Computed values

AgMgF5 [P-1] by r2SCAN -> mass of F$_{2}$ liberated in step 1 per unit mass of starting material 2.9 %